[r2SCAN+U] Zn5Co2O8 (space group R3m, no. 160): E_form = -1.46 eV/atom
[r2SCAN] PtGaSi (space group P4/nmm, no. 129): ρ = 9.75 g/cc, atomisation energy per atom = 4.97 eV/atom, electronic density of states at the Fermi level N(E_F) = 0.326 per eV per atom
[r2SCAN] Nb3Ni (space group Pm-3n), (310) surface, no spin: work function φ = 3.93 eV
[r2SCAN+U] Cu3Re2O10 (space group R-3m, no. 166): shear modulus G = 10 GPa, tensile modulus = 25 GPa
[r2SCAN+rVV10] TiGeSb2S6(11-22) surface (space group P6322, no. 182) (remark: perhaps lowered by a distortion): surface energy γ = 0.26 J/m²
[r2SCAN+rVV10] La4AsO2 (space group P3): E_form = -2.26 eV/atom
[r2SCAN+rVV10] HgReO3 (space group P-1, no. 2): E_form = -1.25 eV/atom
[r2SCAN+U] Sr4Ni2O7 (space group C2/m, no. 12): bulk elastic modulus = 113 GPa
[r2SCAN] CaScCH (space group P63mc): E_form = -0.46 eV/atom
[r2SCAN+rVV10] CuAuSe (space group Cmcm, no. 63): ρ = 9.55 g/cc, energy relative to competing phases = 92 meV/atom, atomisation energy per atom = 3.58 eV/atom, electronic density of states at the Fermi level N(E_F) = 0.04 per eV per atom
[r2SCAN] InMo2N3 (space group R3m, no. 160): V/N = 11.9 Å^3/atom
[r2SCAN+U] Fe3Ti2O8 (space group Cmc21) (remark: the magnetic order is undecided): highest magnetic moment on any atom = 3.83 μ_B, net magnetization = 0.00 T, energy of the lowest non-ferromagnetic order relative to the ferromagnetic state = -19 meV per magnetic atom